crystal, space group, system, theory, largest principal value of the r2SCAN BTE lattice thermal conductivity tensor at 100 K [W m-1 K-1], r2SCAN-BTE orientationally averaged lattice thermal conductivity at 100 K in the isotopically pure limit [W m-1 K-1], proportion of heat-carrying phonon scattering due to four-phonon interactions in an r2SCAN BTE calculation at 100 K [%], "phonon mean free path at 50% cumulative lattice thermal conductivity at 100 K (BTE, r2SCAN) [nm]", r2SCAN phonon thermal conductivity in the a direction at 100 K from Boltzmann transport theory [W m-1 K-1], r2SCAN lattice thermal conductivity κL in the b direction at 100 K from the phonon Boltzmann equation [W m-1 K-1]
Sr4Dy4AgCu2AuTe6Se6, Pm, temperature: 100, r²SCAN+rVV10, 2.55, 1.85, 6.5, 26.2, 1.56, 2.55